Calculated properties

Task: estimate the r2SCAN+D3(BJ) result for CuPS4 (P-1, #2).
Answer: hole mass (harmonic mean over directions) 1.778 m_e

Q: What does DFT-LDA give for PbTi2SnO6 (Amm2)?
A: The hole mass (harmonic mean over directions) is 0.579 m_e.

Task: estimate the DFT (PBEsol) result for LiCa2AgI6 (R3, #146) (remark: doubtful).
Answer: hole mass (harmonic mean over directions) 3.350 m_e

Task: estimate the DFT-LDA result for Ba2SrO3 (P-3m1).
Answer: hole mass (harmonic mean over directions) 1.384 m_e, shear modulus (Hill average) 46.02 GPa, Young's modulus (Hill average) 118.1 GPa, elastic constant C11 146.7 GPa and elastic constant C12 58.14 GPa

Q: What does SCAN+rVV10 give for Rb2TeO4 (rubidium tellurate) (I-42m, #121) (remark: doubtful)?
A: The hole mass (harmonic mean over directions) is 8.464 m_e.

Q: What does HLE17 give for CuNCO (Cmcm, #63)?
A: The hole mass (harmonic mean over directions) is 1.553 m_e.

Task: estimate the r2SCAN+SOC result for B1 cesium fluoride (+1.5% equibiaxial strain in (001)).
Answer: hole mass (harmonic mean over directions) 1.865 m_e

Task: estimate the LAK result for RbKBaSrBr6 (R3, #146) (remark: doubtful).
Answer: hole mass (harmonic mean over directions) 1.557 m_e

Task: estimate the r2SCAN meta-GGA result for MgCuInS3 (Cm, #8) (remark: doubtful).
Answer: hole mass (harmonic mean over directions) 0.569 m_e

Task: estimate the mBEEF result for AgInSiS4 (I-4).
Answer: hole mass (harmonic mean over directions) 1.171 m_e

Task: estimate the TASK result for In2TeS (Pmn21).
Answer: hole mass (harmonic mean over directions) 0.573 m_e

Task: estimate the DFT (PBEsol) result for Cs2PbZn2Se4 (C2/m).
Answer: hole mass (harmonic mean over directions) 1.012 m_e, shear modulus (Hill average) 16.05 GPa, Young's modulus (Hill average) 40.24 GPa, Poisson's ratio (Hill average) 0.253 and longitudinal speed of sound in a polycrystal 2.916 km/s